Computed values

ordered W₀.₅Mo₀.₅S₂ in P6̄m2, No. 187, As-on-S substitution (As_S) (next to 3 W), under -3% of biaxial strain in the (0001) plane, 6.25% As
functional: PBE+D3(BJ)
remark: doubtful
net magnetic moment of the simulation cell (spin only): 0.250 μB
largest local spin magnetic moment μ_spin: 0.030 μB

(1 1 0) PbSnTe₂ surface in P4/mmm, No. 123, 9.6 Å film
functional: r2SCAN meta-GGA
computed energy gap: 0.46 eV

Ge₅C in P1̄, No. 2, neutral Ge monovacancy (V_Ge) (site 2 of 5), 24-atom cell
functional: r2SCAN meta-GGA
density of electronic states g(E) within roughly 0.4 eV on either side of the Fermi level: 0.209 states/eV per atom

MoSe₂, P-on-Se substitution (P_Se) in a sheet, 7.14% P
functional: DFT (PBE)
IP: 5.22 eV

Rb₄FeSbCl₁₂ in P4/mmm, No. 123, neutral Cl monovacancy (V_Cl) (site 2 of 4), 36-atom cell
functional: DFT (PBE)
average outward relaxation of the first-neighbor shell around the defect: -0.141 Å
largest displacement magnitude among host-lattice atoms: 0.637 Å

AgAlSeTe in Cc, No. 9
functional: PET-OMat-S (machine-learned potential)
remark: without LO-TO splitting
maximum zone-center phonon frequency (no LO-TO splitting): 333 cm⁻¹

MgHgZn₄O₆ in Cm, No. 8
functional: SevenNet-l3i5 (machine-learned potential)
bulk modulus: 115 GPa

AgIn in P3m1, (11-20) surface, 9.4 Å film
functional: DFT-LDA
remark: doubtful: it includes the strain energy of another functional's geometry
surface energy γ: 0.62 J/m^2

Ga4AlN5 in I-4, C substituting for N (next to 4 Ga), 1 in 15
functional: PBE+D3(BJ)
remark: doubtful: it includes the strain energy of another functional's geometry
substitution energy: 3.71 eV

MgAl2O4 spinel in Fd-3m
functional: SevenNet-0 (machine-learned potential)
highest zone-center phonon frequency of the computed cell: 725.6 cm⁻¹

Cu₂InAlSe₄ in I4̄, No. 82, neutral In monovacancy (V_In), 32-atom cell
functional: DFT (PBE)
average outward relaxation of the first-neighbor shell around the defect: -0.166 Å
largest displacement magnitude among host-lattice atoms: 0.178 Å

(0 1 0) H-LaBO₃ surface, 7.7 Å film
functional: MACE-MPA-0 (machine-learned potential)
surface energy γ: 1.13 J/m^2

Hf2N2ClBr in R3m, sheet, 1 layer
functional: DFT-LDA
computed lowest direct bandgap: 2.385 eV

(112̄0) ordered Sn₀.₂₅Si₀.₂₅Ge₀.₅ surface in R3m, No. 160, 8.3 Å film, hydrogen-capped
functional: DFT (PBE)
IP: 4.58 eV

(101̄0) 4H-ZnS surface, 6.7 Å film
functional: Stillinger-Weber (force field)
surface energy γ: 1.03 J/m^2

Be in P6₃/mmc, No. 194, neutral single vacancy (V_Be), 36-atom cell
functional: SCAN
density of electronic states g(E) within roughly 0.4 eV on either side of the Fermi level: 0.097 states/eV per atom